hybrid DFT (HSE06) gives Sc2O3 (R-3c) a net spin moment of 0.00 μB/atom. DFT-PBE predicts that hexagonal Mo$_2$ZnN (P6$_3$/mmc) has a net spin moment of 0.00 μB/atom. DFT-PBE predicts that tetragonal ErFe2B2 (I4/mmm, #139) (remark: 4f moments left out) has a net spin moment of 0.00 μB/atom. DFT (r2SCAN) gives Ba9Sr11O20 (R-3m) a net spin moment of 0.00 μB/atom. DFT (r2SCAN) predicts that CsInBr4 (I-4) has a net spin moment of 0.00 μB/atom. DFT (r2SCAN) gives orthorhombic FrCuF$_3$ (Pbcn) (remark: the magnetic order is undecided) a net spin moment of 0.20 μB/atom. DFT-PBE gives hexagonal GdMgAu (P$\bar{6}$2m) a net spin moment of 0.00 μB/atom. DFT (r2SCAN) predicts that monoclinic ordered PdIn$_{0.5}$Ga$_{0.5}$ (P2$_1$/c) has a net spin moment of 0.00 μB/atom. r2SCAN+U predicts that monoclinic Li$_2$CuCo$_2$O$_6$ (C2/m) has a net spin moment of 0.00 μB/atom. DFT (r2SCAN) predicts that Lu6VSb2 (P-62m) has a net spin moment of 0.04 μB/atom. r2SCAN+D4 gives monoclinic SiHI$_2$F (P2$_1$/m) a net spin moment of 0.00 μB/atom. r2SCAN+rVV10 gives rhombohedral Rb$_2$Sr(TeO$_3$)$_2$ (R$\bar{3}$m) a net spin moment of 0.00 μB/atom. DFT (r2SCAN) predicts that Zr5Ge3B (P63/mcm) has a net spin moment of 0.00 μB/atom. DFT-PBE gives rhombohedral Ta$_3$Nb$_2$ReRu$_4$ (R$\bar{3}$m) a net spin moment of 0.00 μB/atom. r2SCAN+rVV10 predicts that tetragonal CsNaCoI$_4$ (I$\bar{4}$) has a net spin moment of 0.43 μB/atom. DFT (r2SCAN) gives Sr2BN2(N3) (R-3m) a net spin moment of 0.00 μB/atom.